Calculated properties

## wurtzite AlN (P63mc), neutral N self-interstitial, 36-atom cell, N-rich
DFT-PBEsol results
E_f: 4.66 eV

## Ni3Sn2Sb2 (C2/m)
DFT (LDA) results
min. optical phonon freq. at Γ (imag. as negative): 97.67 cm-1

## InGa2Al3N6 (Cm)
DFT-PBEsol results
average volume per atom: 11.5 Å3/atom

## TiTa2Al9 (C2/m)
DFT-r2SCAN results
computed band gap: 0.00 eV

## (100)-oriented ordered Ga0.6Al0.4P0.4As0.6 surface (Imm2), 4.0 Å film
PBEsol+D3(BJ) results
conduction band minimum below the vacuum level: 3.73 eV

## ordered Mg0.5Zn0.5Se, (11-20)-cut slab, about 8 Å thick ({110} on the underlying cubic axes), with O for the outermost Se
HSE06+D3(BJ)-ATM results
computed direct band gap: 2.724 eV

## In4P3N (P-43m)
DFT-PBE results
a-axis length: 5.730 Å

## ordered W0.5Mo0.5Si2, (100)-cut slab, about 9 Å thick ({110} on the underlying tetragonal axes)
DFT-PBEsol results
work function: 4.38 eV